First-principles data

According to harmonic transition-state theory on rev-vdW-DF2, the reaction Ir(CH2CHCH2)3* → Ir(CH2CHCH2)2(CH2CHCH)* + H* on Ir(111) precovered with 1.9 CH2CHCH2 per nm² (1.61 nm² cell) (remark: this method missed its lab check on clean surfaces' barriers; any barrier to entering the layer is left out; may be too fast, as any rise to the separated fragments isn't counted) has a log10 of the probability of reaction per impinging gas molecule at 300 °C, provided the layer does not block it of -1.4. At the harmonic transition-state theory on r2SCAN+rVV10//rev-vdW-DF2 level, the elementary step N₂O* → NO* + N* on CO-covered Mo(110) with 10.7 preadsorbed CO per nm² (1.12 nm² of surface per periodic cell) (remark: the same calculation in rev-vdW-DF2 missed its lab check on clean surfaces' barriers; the barrier may be too high, as the path starts above the reactants' lowest state; any barrier to entering the layer is left out) shows a log10 of the probability of reaction per impinging gas molecule at 300 °C, provided the layer does not block it of 0.0.